First-principles data

PET-MAD-S 1.6 (machine-learned potential) predicts that Zr3Nb5Si8 (Pm) has a ΔEf of -0.78 eV per atom.